Calculated properties

With harmonic transition-state theory on RPBE//rev-vdW-DF2, we obtain for the reaction CoH(PF3)4* → CoH(PF3)3* + PF3* on Co/Si-terminated CoSi(100) precovered with 3.8 I per nm² (1.56 nm² cell) (remark: the search may have missed a lower arrangement of the layer; may be too fast, as any rise to the separated fragments isn't counted; the reactant is unbound in this method, so this means little) a log10 of the rate constant of the forward reaction in s⁻¹ at 200 °C of -15.0, a log10 of the rate constant of the forward reaction in s⁻¹ at 300 °C of -10.2 and a log10 of the rate constant of the forward reaction in s⁻¹ at 400 °C of -6.9. With binary-encounter-Bethe (BEB) theory on G0W0 levels//ωB97X-D3(BJ), we obtain for gaseous SiH2(NEt2)2 (name: bis(diethylamino)silane (BDEAS)) (remark: not checked against measurements) a Maxwellian electron-impact ionization rate coefficient at Te = 2 eV of 8.9e-16 m³/s, a Maxwellian electron-impact ionization rate coefficient at Te = 3 eV of 6.7e-15 m³/s, a Maxwellian electron-impact ionization rate coefficient at Te = 5 eV of 4.3e-14 m³/s and a Maxwellian electron-impact ionization rate coefficient at Te = 10 eV of 2.3e-13 m³/s. Calculations on interstitially incorporated In in amorphous Ru80P20 (relaxed from the largest voids, site-averaged) with r2SCAN meta-GGA (remark: this method missed its lab check; a learned potential made the glass; other atoms move most in some hops; single hops understate the barrier to diffusion) yield a minimum single-hop barrier of 1.48 eV. Calculations on a Zn atom (neighbours O at 1.95, 1.99, 2.01 and 2.02 Å; nearest metal Zn at 2.94 Å; 2.43 Å from the defect) at interstitial H (charge +1; as a hydroxyl; nearest metals Ga at 2.4 Å, Zn at 2.4 Å, Ga at 2.6 Å, Ga at 3.1 Å and Ga at 3.3 Å) in Ga-Zn-O in the amorphous phase (Ga:Zn at. ratio 2:1) with r2SCAN ΔSCF (remark: not checked against measurements; a learned potential made the glass; without the cell's charged background, about 0.2 eV higher per unit of positive charge) yield a Zn 2p XPS binding energy shift vs. the mean over Zn atoms in the defect-free film of 0.78 eV. Calculations on the F-O pair (F off-centre on a vacant Si site and O off-centre on a vacant Ni site) in NiSi (No. 62) (MnP type structure, 96-site supercell, 4.47 Å apart, on lattice sites 4.04 Å apart, sharing no host neighbours, F beside 3 Ni, O beside 3 Si) with r2SCAN meta-GGA yield an excess relaxation volume of the pair over the two separated defects combined of -0.4 Å3, a largest displacement among the host lattice atoms of 0.31 angstrom, a F Bader charge of -0.74 e, a d_min(F-Ni) of 2.04 angstrom, a displacement of F from the ideal lattice site of 0.58 angstrom and an O Bader charge of -1.73 e. Calculations on the complex formed by an aluminum dopant on a lanthanum site and a strontium dopant on a lanthanum site in A-type La2O3 (charge 0, spin 1/2, about C1 symmetry, nucleus: Al with 4 O at 1.79 to 1.81 Å, part of the defect, 3.36 Å from the atom with the most spin) with HSE06 hybrid DFT (remark: a lower, rearranged state exists; the isotropic part lacks core polarization) yield a smallest-magnitude principal component of A(²⁷Al) of -3.37 MHz, an intermediate-magnitude principal component of A(²⁷Al) of -4.60 MHz and a ²⁷Al principal hyperfine constant Aii (largest in magnitude) of -5.13 MHz. With r2SCAN on HSE06 geometries, we obtain for the complex formed by a lanthanum dopant on a hafnium site and a niobium dopant on a hafnium site in monoclinic HfO2 (No. 14) (charge +1, spin 1/2, about C1 symmetry, nucleus: O with 1 O at 2.09 Å and 4 Hf at 2.20 to 2.50 Å, with the most spin) a ¹⁷O CQ of -6.66 MHz and a spin-up minus spin-down electron count in the atom's Voronoi cell of 0.446 electrons. With HSE06 hybrid DFT, we obtain for Si substituting for C near the SiO2/4H-SiC interfaces on the (0001) and (000-1) faces, model 3 (0.5 Å into the 4H-SiC from interface 2, the C face, (000-1), of 4H-SiC against SiO2, at a site bonded to 4 Si, Fermi level at the VBM of 4H-SiC, against Si and graphite) (remark: one site in one model; includes a wider rearrangement of the stack; not converged with the cell's size; not checked against measurements) a formation energy, charge state +1 of 2.57 eV and a formation energy, charge state 0 of 3.20 eV.